First-principles data

Compound, Space group, System, Theory, Remark, Result
InAl2P3, Cm, "Sn substituting for In (site 2 of 2), 1 in 6", PBE, doubtful: it includes the strain energy of another functional's geometry, ΔE_sub 1.12 eV
InGaAlSb3 (indium gallium aluminum antimonide), No. 156, "neutral F_i, simulation box of 24 atoms", PBE+D3, doubtful, M_tot per cell 0.444 μB; largest atomic spin magnetic moment 0.205 μB